PBEsol run on Sc5Pd4Zn in P4/mmm, (110) surface, 6.9 Å film finished: work function = 3.72 eV